Calculated properties

SevenNet-l3i5 (machine-learned potential) run on trigonal FeO6YZn [P312] finished: VRH shear modulus G = 35.70 GPa, Hill Young's modulus EH = 96.58 GPa, highest Gamma-point phonon wavenumber of the calculated cell = 564.6 cm^-1, mixing energy relative to YZn2O6 and YFe2O6 in the P-31m structure = -30.85 meV/atom, Poisson's ratio νH in the Hill approximation = 0.353, polycrystalline longitudinal elastic wave velocity vl = 5.744 km/s